1. β-Si₃N₄, N vacancy, N 2c site on the threefold axis, +1 charge state: PBEsol (remark: a lower structure may have been missed; this charge state may not be the stable one) distance from the vacancy site to its 3 nearest Si neighbors 1.72 angstrom
2. 3C-SiC, C vacancy, in the q = +2 charge state: HSE06 (remark: from a small supercell, whose images affect the defect strongly; a lower structure may have been missed; this charge state may not be the stable one) distance from the vacancy site to its 4 nearest Si neighbors 2.00 angstrom